Calculated properties

[DFT-r2SCAN] Aurivillius-phase Ta2Bi2SrO9 (space group #36), (511) surface: surface energy γ = 1.13 J/m²
[r2SCAN+rVV10] SrO2H2 (space group #62), (101) surface: surface energy γ = 0.45 J/m²
[DFT-r2SCAN] Co6Mn5Si (space group #71), (101) surface: surface energy γ = 2.46 J/m²
[DFT-r2SCAN] BiMgS2Br (space group C2/m), (001) surface: surface energy γ = 0.23 J/m²
[DFT-r2SCAN] TlCuHfSe3 (space group Cmcm), (010) surface: surface energy γ = 0.19 J/m²
[r2SCAN+rVV10] Hf5Al2N3 (space group #166), (01-12) surface: surface energy γ = 2.04 J/m²
[DFT-r2SCAN] HgSrGe (space group #186), (10-12) surface: surface energy γ = 0.72 J/m²
[r2SCAN+rVV10] Sn2AgSb3 (space group #9), (021) surface: surface energy γ = 0.54 J/m²
[DFT-r2SCAN] ReWV2 (space group #225), (331) surface: surface energy γ = 3.67 J/m²
[DFT-r2SCAN] CsCl-type TcTi, (211) surface: surface energy γ = 2.84 J/m²
[DFT-r2SCAN] Zn7CdTe8O32 (space group #5), (021) surface: surface energy γ = 0.79 J/m²
[DFT-r2SCAN] TiNbTc2 (space group Fm-3m), (110) surface: surface energy γ = 2.87 J/m²
[DFT-r2SCAN] CsAsTeO6 (space group #149), (2-1-12) surface: surface energy γ = 0.52 J/m²
[DFT-r2SCAN] L12 Ir3Hf, (211) surface: surface energy γ = 3.05 J/m²
[DFT-r2SCAN] PdCaAs (space group #62), (210) surface: surface energy γ = 0.82 J/m²
[DFT-r2SCAN] K4Au8Ga (space group C2/m), (10-1) surface: surface energy γ = 0.52 J/m²
[DFT-r2SCAN] Sr4As2S (space group #122), (001) surface (remark: may be polar): surface energy γ = 0.73 J/m²
[DFT-r2SCAN] Y4Ge3 (space group #220), (332) surface: surface energy γ = 1.37 J/m²
[r2SCAN+rVV10] PdSiS3 (space group #12), (101) surface: surface energy γ = 0.19 J/m²
[DFT-r2SCAN] Mn2Fe5Al (space group R-3m), (10-17) surface: surface energy γ = 1.96 J/m²
[DFT-r2SCAN] Sr3Ga5 (space group P63/mmc), (10-11) surface: surface energy γ = 0.73 J/m²
[DFT-r2SCAN] ZrMnSi2 (space group Immm), (001) surface: surface energy γ = 1.98 J/m²
[r2SCAN+rVV10] Y2MoTe3O12 (space group Pnma), (100) surface: surface energy γ = 0.32 J/m²
[r2SCAN+rVV10] Nd2SrSe4 (space group #122), (301) surface: surface energy γ = 0.86 J/m²
[DFT-r2SCAN] Bi4Rb2Se7 (space group #11), (31-1) surface: surface energy γ = 0.27 J/m²
[DFT-r2SCAN] Ca2Ta2O7 (space group Fd-3m), (100) surface: surface energy γ = 1.66 J/m²
[DFT-r2SCAN] Ni3Fe13 (space group #38), (111) surface: surface energy γ = 2.43 J/m²
[DFT-r2SCAN] Y5Si6 (space group #65), (111) surface: surface energy γ = 1.11 J/m²
[DFT-r2SCAN] AuCu6Ge (space group #187), (20-21) surface: surface energy γ = 1.31 J/m²
[DFT-r2SCAN] Nb6GeSb (space group #200), (110) surface: surface energy γ = 2.02 J/m²
[DFT-r2SCAN] Ca2AlF7 (space group Pnma), (010) surface: surface energy γ = 0.44 J/m²
[DFT-r2SCAN] CuPt4RhFe2 (space group #99), (001) surface: surface energy γ = 1.77 J/m²